Computed values

Ni2B in Fm-3m, (110) surface, 8.5 Å film
functional: LDA
remark: doubtful: it includes the strain energy of another functional's geometry
surface energy: 2.58 J/m2

HfTi2SiC4 in P3m1, (11-20) surface, 5.0 Å film
functional: r2SCAN+rVV10
electron affinity: 3.36 eV

ordered Sn₀.₃Ge₀.₇ in I4̄m2, tetragonal, neutral V_Sn center (next to 4 Sn), 30-atom host supercell
functional: r²SCAN
mean outward shift of the defect site's first shell of neighbours: -0.417 Å
largest shift of a host atom: 0.512 Å

La2Ta2O5Se2 in I4/mmm, neutral Se vacancy, 33-atom cell, from the pure elements
functional: PET-MAD-S 1.6 (machine-learned potential)
formation energy: 4.29 eV

Sr₄PSbCl₂ in P2/m, monoclinic
functional: r²SCAN
formation energy: -1.85 eV/atom

Hf₂TiIrO₈ in Cmm2, orthorhombic
functional: GGA-PBEsol
remark: doubtful
formation energy: -2.66 eV/atom

BaTaIr in P4/nmm
functional: vdW-DF-cx
density of states within about 0.4 eV of the Fermi level: 0.896 states/eV per atom

W₄MoO₁₂ in I4/mmm, tetragonal, neutral V_W center, 34-atom host supercell
functional: HSE
remark: doubtful
net spin moment of the cell: 4.949 μB

ordered Mg₀.₅Cd₀.₂₅Zn₀.₂₅Se in P3m1, trigonal
functional: HSE
formation energy: -1.10 eV/atom

AgS₂ in Pa3̄, cubic, (001) surface, 6.1 Å thick film
functional: r²SCAN
work function: 5.37 eV

ScMnAl in Imma, orthorhombic, neutral Sc_Mn center, pure-element reservoirs, 36-atom supercell
functional: r²SCAN
remark: doubtful: the cells may be in different spin or electronic states, so their differences needn't come from the stated change
formation energy: -3.75 eV

SrSiV₂O₈ in P3̄, trigonal, (101̄0) surface, 9.2 Å thick film
functional: HSE
electron affinity: 4.81 eV

Zr₆Ga₂Al in P6̄2m, hexagonal
functional: GGA-PBEsol
elastic constant C33: 136.6 GPa
elastic constant C44: 39.50 GPa
Poisson's ratio (Hill average): 0.346
longitudinal speed of sound in a polycrystal: 4.975 km/s
transverse speed of sound in a polycrystal: 2.413 km/s
elastic Debye temperature: 296.2 K

Pd3Se2 in Cmcm, Br substituting for Se (8-fold site), 1 in 12
functional: HSE
density of states within about 0.4 eV of the Fermi level: 0.435 states/eV per atom

PtSSe, sheet
functional: HSE
remark: doubtful
ionization potential: 6.98 eV

ZrTi₆Sn₄ in R3̄m, rhombohedral, neutral V_Sn center (10-fold site), 33-atom host supercell
functional: HISS
density of states within about 0.4 eV of the Fermi level: 0.626 states/eV per atom